GeS2 in P4_2/nmc, vacancy on the Ge sublattice; r2SCAN+rVV10 with HSE06 band edges; unpaired-spin count for q = +1 1; unpaired-spin count for q = 0 0.00; unpaired-spin count for q = -1 1; unpaired-spin count for q = -2 0.00